According to r2SCAN+rVV10 with HSE06 band edges, the cubic HfO2(110)/cubic CuI(110) heterojunction has a valence band step from the substrate to the film of -3.28 eV and a conduction band step from the substrate to the film of -0.399 eV.